Ir2CsSi2 [I4/mmm, tetragonal], (001) facet; r²SCAN+rVV10; surface formation energy 0.5 J m⁻²
half-Heusler PtMgSb, (331) facet; r2SCAN; surface formation energy 1.0 J m⁻²
NiZr2 [Cmcm, orthorhombic], (010) facet, no spin; r2SCAN; surface formation energy 1.6 J m⁻²
Cd4Au3Pt9 [Pm, monoclinic], (001) facet; PBE; surface formation energy 1.0 J m⁻²
WB2P4 [P63mc, hexagonal], (0001) facet; r2SCAN; surface formation energy 1.7 J m⁻²
zinc-blende InP [F-43m], (100) surface; r²SCAN+rVV10; surface formation energy 1.1 J m⁻²; vs observed: InP (F-43m): surface energy = 0.86 J/m² (single crystal, (110) face, indentation bend fracture)
Th2SbN2 [I4/mmm, tetragonal], (105) facet; r2SCAN; surface formation energy 1.0 J m⁻²
lithium peroxide [Fm-3m, cubic], (311) facet; PBE; surface formation energy 0.4 J m⁻²
B2 CuSc, (211) facet; r2SCAN; surface formation energy 1.6 J m⁻²
ReNb [Pm-3m, cubic], (110) facet; PBE; surface formation energy 2.9 J m⁻²
PtCsSi [P4/nmm, tetragonal], (001) facet; PBE; surface formation energy 0.1 J m⁻²
NbLiTe2 [P63/mmc, hexagonal], (0001) facet; r²SCAN+rVV10; surface formation energy 0.5 J m⁻²